When an added W atom in organosilicate glass (SiCOH), methyl-to-silicon ratio 2:3 (charge state 0, averaged over the lowest-energy site in each cell) is calculated with r²SCAN (remark: the glass is a bond-switching model), the net Bader charge of W is 1.71 e and the total spin magnetic moment is 0.5 μ_B.